Computed values

Calculations on the gas-phase reaction Te(OiPr)2 + H2O → Te(OH)(OiPr) + iPrOH with transition-state theory on ωB97M-V//PBE0-D3(BJ) (remark: not checked against measurements; the barrier from the reactants' complex may be much higher) yield a log10 of the pseudo-first-order rate constant in s⁻¹ at 100 Pa of co-reactant and 200 °C of -4.8, a log10 of the pseudo-first-order rate constant in s⁻¹ at 100 Pa of co-reactant and 300 °C of -3.6 and a log10 of the pseudo-first-order rate constant in s⁻¹ at 100 Pa of co-reactant and 400 °C of -2.7.

Calculations on the reaction SiH4(g) + H* → SiH3* + H2(g) (exchange with a surface group; the molecule's Si atom gives one of its own H atoms to the leaving group, and takes the surface's) at a surface N adatom on H-passivated GaN(0001) (2×2) surface with N adatoms (surface supercell of 1.05 nm²) with HSE06-D3(BJ)//r2SCAN+rVV10 (remark: not checked against measurements) yield an adsorption energy before reaction (negative if bound) of -0.34 eV and a net reaction energy including product desorption, from separated reactants to separated products of -0.56 eV.

Calculations on C in place of one Si atom in the top plane of the Si-terminated C49-TiSi2(021) surface (axes a < c < b) with rev-vdW-DF2 (remark: the real surface would probably be partly covered by its own adatoms) yield a h_C above the clean-surface top atomic plane of -0.70 angstrom, a deviation of the carbon atom from the regular lattice position of 0.72 angstrom, a C–Si NN distance of 1.86 angstrom, a C–Ti NN distance of 2.18 angstrom, a Bader charge of the carbon atom of -1.86 e and a maximal displacement magnitude among host atoms of 0.23 angstrom.

With PBE0-D3(BJ), we obtain for the gas-phase reaction BCl(NMe2)2 → BCl(NMe2) + NMe2 (remark: not checked against measurements) a bond dissociation enthalpy, ΔH_298 of 445.9 kJ mol⁻¹ and a ΔS(298 K, 1 bar) for the reaction of 201 J/(mol K).

With rev-vdW-DF2, we obtain for MoBr4 on Mo(110) with 8.0 preadsorbed N atoms per nm² (A = 1.12 nm²) (remark: the layer rearranges into a higher form than its reference, and a lower one may exist; an adsorbed state may be short-lived; it may split as it lands) a net atoms-in-molecules (AIM) charge of the adsorbate of -0.58 e, a work-function difference between the surface with and without the adsorbate of 0.23 eV and a highest harmonic vibrational frequency of the adsorbate of 290 cm-1.

With ωB97M-V//ωB97X-D3(BJ), we obtain for gaseous MnO2Cl (name: chlorodioxomanganese) (remark: not checked against measurements; unsure, as CCSD(T) disagrees; the double hybrid and the other functionals disagree; a ground state's spin is unsure) an adiabatic electron affinity of 3.62 eV.

Calculations on an O atom (in HO2; bonded to H and O, and to Ru of the surface) of reacted O2 (turned into HO2 (with H from the slab, on Ru)) on 1 ML H(fcc)/Ru(0001) (at a coverage of 0.99/nm²) with PBEsol ΔSCF on r2SCAN+rVV10 geometries (remark: other products may be lower) yield an O 1s BE (vs. E_F, one-point calibration to experiment) of 532.25 eV.

With DFT (r2SCAN), we obtain for S at the Σ7 (111) twist grain boundary in fcc Cu (one solute atom per 1.16 nm²) (remark: not checked against measurements) an E(solute at its most stable site on either fracture surface) − E(solute on a substitutional site in bulk Cu) of -2.22 eV.

Calculations on an O atom (of a hydroxyl; neighbours Zn at 1.95 Å (which has 4 O), Zn at 2.17 Å (4 O), In at 2.27 Å (6 O); H at 0.972 Å; 0.97 Å from the defect) at interstitial H (charge -1; as a hydroxyl; nearest metals Zn at 2.3 Å, In at 2.4 Å, Zn at 2.4 Å, Zn at 2.5 Å and Zn at 2.8 Å) in amorphous InGaZnO4 with LAK ΔSCF on r2SCAN geometries (remark: a learned potential made the glass; it may ionize in a larger cell; metals trap two of the electrons, and in HSE06 such forms are almost never as stable as charge +1; includes a lasting rearrangement of the glass; without the cell's charged background, about 0.2 eV higher per unit of positive charge) yield a core-electron binding energy shift ΔCEBE of O 1s from the O mean in the defect-free film of 1.80 eV.

Calculations on Rh(cyclo[CCHCHCHCH])(cod)* → Rh(cod)* + cyclo[CCHCHCHCH]* on Rh(111) (cod: 1,5-cyclooctadiene) with optB88-vdW//rev-vdW-DF2 (remark: the same calculation in rev-vdW-DF2 missed its lab check) yield an E_a from the adsorbed reactant of 0.67 eV.

Calculations on an O atom (bonded to 1 Ga and 2 Zn at 1.80 to 2.01 Å) in amorphous In-Ga-Zn oxide (In:Ga:Zn = 2:1:2) (defect-free, quenched sample 3) with LAK on r2SCAN geometries (remark: such values missed their lab check; a learned potential made the glass; the sign means little, as η is near 1) yield an oxygen-17 quadrupolar coupling C_Q of 3.05 MHz.

Calculations on cubic (B1) AlN with 4.17% cation-site Mg and 4.17% anion-site O substitution (σ = 0, single SQS configuration, Al46Mg2N46O2) with DFT (r2SCAN) (remark: not checked against measurements) yield a unit-cell parameter a of 4.048 angstrom.

With optB88-vdW//rev-vdW-DF2, we obtain for C2H2_ads → CHC_ads + H_ads on aluminum-terminated Al3Ta(110) (remark: the same calculation in rev-vdW-DF2 missed its lab check) an E_a from the adsorbed reactant of 1.28 eV and a transition-state level on the energy profile, with the gas-phase reactant as zero of -0.47 eV.

Calculations on the reaction AlH* + F* + SiH4(g) → AlH2* + SiH3F(g) at a top Al atom (originally bonded to 2 O and 2 F) on amorphous Al2O3 with 7.2 F per nm² (1.11 nm² cell) with r2SCAN+rVV10 (remark: not checked against measurements; a state may be metastable; one patch of a glass that a learned potential made; the surface is metastable, as it has a lower form) yield a ligand uptake energy (negative = exothermic) of 1.07 eV.

Calculations on gaseous [LaH3]2 with PBE0-D3(BJ) yield a shortest center-to-ligand La-H distance of 2.120 angstrom, a maximum La-H distance between the central atom and its ligands of 2.254 angstrom, an intrinsic atomic orbital (IAO) charge of the central La atom of 0.83 e, a Bader charge of the central La atom of 1.82 e and a r(M···M) between the two central atoms of 2.935 angstrom.

With DFT (r2SCAN), we obtain for wz-Al0.67Sc0.33N:Ca,Hf with 8.33% Ca and 8.33% Hf as percentages of all cation sites (fully relaxed, single Al24Sc16Hf4Ca4N48 SQS, single domain) (remark: not checked against measurements; functionals disagree widely) a piezoelectric stress coefficient e33 of 3.02 C m⁻².